Calculated properties

According to Boltzmann equation in r2SCAN, Ba1 O1 Te1 Zn1 (space group P6₃mc, no. 186) has an off-diagonal fraction κOD/κL at room temperature (BTE, r2SCAN) of 1.30 %, a lattice thermal conductivity anisotropy κ_max/κ_min at room temperature (r2SCAN) of 2.38, a minimum over directions of the r2SCAN lattice thermal conductivity (LTC) at room temperature of 2.25 W/mK, an average frequency-normalised phonon broadening at room temperature at the r2SCAN level of 2.0 % and a mean κ_lat at room temperature obtained by solving the phonon Boltzmann equation with r2SCAN force constants of 4.32 W/mK. At the DFT-r2SCAN level, Ba6SnNb4O18 (space group R-3m) shows a bulk modulus B0 of 127 GPa. According to AMSET without the carriers' screening of phonons (r2SCAN's bands fitted to HSE06's, with spin-orbit coupling), Cd4BeSe5 (space group I-4) has a μp at 600 K from AMSET of 11 cm²/Vs, a (S²σ)_max for hole doping (AMSET, T = 600 K) of 8.7 μW/(cm K²), a S (AMSET, p = 10¹⁹ cm⁻³, T = 600 K) of 417 uV/K, a figure of merit zT at 600 K and optimal hole doping, using an assumed value of κl of 0.39, a hole drift mobility along the second-best axis at T = 600 K from AMSET of 11 cm²/Vs and an intrinsic hole–polar-phonon scattering rate at 600 K of 182.4 per ps. At the r2SCAN's bands fitted to HSE06's (with spin-orbit coupling) level, Au1 K2 P1 (space group Cmcm, no. 63) shows an Eg used (HSE06+SOC) of 1.41 eV. According to HSE06+D3, I3 Li1 Sn1 (space group Cmc2₁, no. 36) has a highest zone-centre vibrational wavenumber from HSE06, excluding the LO shift of 242 1/cm, a HSE06-calculated ratio of the strongest infrared line's strength to the summed strength of all lines of 22 %, an IR intensity of the strongest mode (HSE06) of 257 km/mol per formula unit and a total IR intensity per unit volume (HSE06) of 6.87 km/mol per Å³. At the DFT-HSE06 level, As2 Ga2 Sr1 (space group P2/m, no. 10) shows a computed Eg^dir of 0.83 eV. At the linear response in r2SCAN level, Sn2 Te3 (space group P3̄m1, no. 164) shows an electron-phonon mass enhancement parameter λ at the r2SCAN level of 0.73. According to derived from first-order quasi-harmonic phonons in HSE06+D3 (with r2SCAN's k-mesh correction), SbSiTe3 (space group R-3) has a thermoelastic relaxation strength at room temperature (HSE06) of 7.05 parts per thousand. According to DFT-r2SCAN, B1 C1 Ta2 (space group Cmcm, no. 63) has a mass density of 14.09 g cm⁻³, an energy relative to the most stable decomposition products of 45 meV atom⁻¹ and an electronic DOS g(EF) of 0.32 per eV per atom. According to r2SCAN+rVV10, the (112̄0) facet of As2 S6 Sn1 (space group R3, no. 146) has a surface energy per unit area of 0.31 J/m^2. At the DFT-r2SCAN level, the (100) surface of Tb2Al (space group Pnma) shows a surface energy per unit area of 1.20 J/m^2. At the DFT-r2SCAN level, the (310) facet of Cr3 Si1 (space group Pm3̄n, no. 223) shows a surface energy per unit area of 2.54 J/m^2. According to r2SCAN+rVV10, Sb3 Sc3 Zr2 (space group P6₃/mcm, no. 193) has a modulus of rigidity of 52 GPa and a tensile modulus of 132 GPa. According to PBEsol+DMFT at 600 K with no U on the anions, pseudobrookite Fe₂TiO₅ has a DMFT absorption onset (α = 5 μm⁻¹) in the insulating state of 2.3 eV, a DMFT absorption coefficient at 633 nm of 1.1 per μm, a DMFT-calculated reflectivity R at λ = 633 nm of 16 %, a paramagnetic band gap in the DMFT optical calculation of 1.9 eV and a solar-weighted absorptance of a 200 nm layer from dynamical mean-field theory of 26.7 %. As measured, it has a band gap of 2.1 eV. According to HSE06 with spin-orbit coupling, on the junction's k-mesh, LiCa4B3N6 (space group Im-3m) has a computed bandgap of the junction crystal including SOC of 3.34 eV. At the r2SCAN+rVV10 level, the (110) facet of Ga4 Sb2 Sn1 Te1 (space group I4̄2m, no. 121) shows a surface energy per unit area of 0.65 J/m^2. At the Boltzmann equation in r2SCAN level, Ce5 Nb2 O12 (space group C2/m, no. 12) shows an off-diagonal fraction κOD/κL at room temperature (BTE, r2SCAN) of 6.64 % and a mean relative spectral width of the phonon modes at room temperature from Boltzmann transport theory at the r²SCAN level of 1.96 %. At the r2SCAN+rVV10, without spin-orbit coupling, averaged at 300 K, over all directions level, Ag1 In1 Mg1 Te3 (space group Cm, no. 8) shows a mean hole effective mass mh* of 0.54 m_e. At the a learned potential, harmonic, on a structure that the potential relaxed and DFT didn't level, O2 Pb1 Y2 (space group I4/mmm, no. 139) shows a wavenumber of the lowest-lying q = 0 optical phonon computed with an ML potential (negative for an unstable mode) of 58 1/cm, a ML-potential frequency of the top Gamma-point phonon excluding the LO shift of 570 1/cm, a lowest phonon frequency at cell-doubling wavevectors from a machine-learning potential (negative if imaginary) of 17 1/cm, a frequency of the most unstable phonon mode with a machine-learned interatomic potential (negative, or 0 if all modes are stable) of 0 1/cm, an upper limit of the phonon spectrum predicted by an ML potential of 636 1/cm and a mean phonon frequency ⟨ω⟩ (MLIP) of 266 1/cm. According to r2SCAN, with a whole hole, LiAsF₆·3H₂O (space group P6₃mc, no. 186) (element: O, hole: whole) has a first-inflection energy of the oxygen K absorption edge with a full 1s core hole of 536.0 eV, a position of the lowest-energy peak in the oxygen K-edge X-ray absorption spectrum calculated with a full 1s core hole of 537.4 eV, a cross-section σ at the first oxygen K-edge NEXAFS peak with a full 1s hole of 3.109 Mb and an O K-edge XAS energy at maximum intensity, E_max (FCH) of 537.4 eV. According to DFT-r2SCAN, Co5 Os3 (space group Cmmm, no. 65) has a maximum local magnetic moment of 1.97 μB, a μ0M of 0.98 T, an absolute value of the spin polarization at EF of 27 % and an energy gain of the FM state over the most stable alternative spin configuration of 25 meV per magnetic atom. At the anisotropic Eliashberg theory in r2SCAN level, Nb2BN (space group Cmcm) shows a Tc (anisotropic Eliashberg, r2SCAN, any SOC correction included) of 10.9 K. At the anisotropic Eliashberg theory in r2SCAN level, rock-salt TiC (space group Fm-3m) (spin-orbit: if heavy) shows a Tc (anisotropic Eliashberg, r2SCAN, any SOC correction included) of 0.0 K. At the DFT-r2SCAN level, Ni6 Ta1 Ti1 (space group P6̄m2, no. 187) shows an average volume per atom of 11.7 A^3/atom.